HSE06 hybrid DFT gives Y on Zr's site next to interstitial H in ZrSiO4 [I41/amd] (charge -1, spin 1/2, about C1 symmetry, nucleus: H with 1 O at 0.98 Å and 1 Zr at 2.55 Å, part of the defect, 2.55 Å from the atom with the most spin) (remark: this charge is never the stable one) a principal ¹H hyperfine value (smallest in size) of 0.99 MHz, a principal ¹H hyperfine value (middle in size) of 3.21 MHz and a principal ¹H hyperfine value (largest in size) of 16.1 MHz. HSE06 hybrid DFT predicts that a H_i-H_i pair in theta-Al2O3 (charge +1, spin 1/2, about C1 symmetry, nucleus: H with 1 O at 0.97 Å, part of the defect, 2.94 Å from the atom with the most spin) (remark: this charge is never the stable one) has a principal ¹H hyperfine value (smallest in size) of -1.93 MHz, a principal ¹H hyperfine value (middle in size) of -2.26 MHz and a principal ¹H hyperfine value (largest in size) of 4.45 MHz.